| formula | space group | system | theory | remark | result |
|---|---|---|---|---|---|
| 4H-SiC | - | silicon-site boron next to silicon-site beryllium, 4H polytype, charge 0, spin 1/2, on the hexagonal site of Si and the hexagonal site of Si, about C1 symmetry, nucleus: C with 1 Be at 1.81 Å and 3 Si at 1.86 Å, 3.07 Å from the atom with the most spin | r²SCAN on HSE06 geometries | the cell is far too small for this state; in a test radical the isotropic part was over 25% off the all-electron value | carbon-13 contact hyperfine coupling 7.28 MHz; ¹³C anisotropic hyperfine parameter b (A∥ = a + 2b) 5.08 MHz |
| C | Fd-3m | Li on C's site, charge -1, spin 1, about Cs symmetry, nucleus: C with 4 C at 1.53 to 1.55 Å, 2.38 Å from the atom with the most spin, mean of 4 alike | PBEsol on HSE06 geometries | - | carbon-13 contact hyperfine coupling 12.2 MHz; ¹³C anisotropic hyperfine parameter b (A∥ = a + 2b) 2.24 MHz; net unpaired spin inside the atomic Voronoi polyhedron 0.033 electrons |